Simulation summary

compound & space group & system & functional & result \\
\hline
Cs2CaSiO4 & P21/m & - & r2SCAN & signed distance to the hull of all other phases (positive above) -35 meV/atom \\
Pd5InGe & I4mm & - & r2SCAN & magnetic moment 0.0 μB per atom \\
CuAuH2S2 & P2/c & - & r²SCAN+D4 & magnetic moment 0.0 μB per atom \\
Ag2SnTeI2 & R3m & - & r2SCAN & density 5.70 g cm⁻³; signed distance to the hull of all other phases (positive above) 48 meV/atom; cohesive energy (E_coh) 2.57 eV atom⁻¹ \\
SnGeS2 & Pmn21 & - & optB86b-vdW & average volume per atom 23 Å^3/atom \\
Mg2Al & P-62m & - & r2SCAN & average volume per atom 20 Å^3/atom \\
AlICl4 & C2 & - & rev-vdW-DF2 & density 2.62 g cm⁻³; signed distance to the hull of all other phases (positive above) 73 meV/atom \\
KInO2 & R-3m & carriers: electrons, per-atom: 0.05 & r2SCAN & superconducting critical temperature Tc with 0.05 added electrons per atom in r2SCAN 0.0 K; superconducting Tc from an anisotropic r2SCAN calculation with 0.05 extra electrons/atom 0.0 K; r2SCAN λep at 0.05 e⁻/atom doping 0.22; r2SCAN logarithmically averaged phonon energy ħω_log with 0.05 added electrons per atom 39.6 meV \\
praseodymium sesquioxide & P-4m2 & - & r²SCAN, for one domain at 0 K & abs(d33) 0.0 pC/N \\
CaPd3 & Pm-3m & - & PBEsol & average volume per atom 17 Å^3/atom \\
RhSn4 & P3121 & - & r²SCAN, from the optical spectrum & conduction-electron plasma energy 2.24 eV \\
Li3FeMoO5 & P-1 & - & r²SCAN+U & ΔHf -2.1 eV atom⁻¹ \\